First-principles data

Task: estimate the PBEsol result for CsPt50 (I4/m, tetragonal).
Answer: heat of formation 0.09 eV/atom